Q: What does HSE06 give for CrIr$_2$Ge (space group Fm$\bar{3}$m)?
A: The net spin moment is 1.01 Bohr magnetons per atom.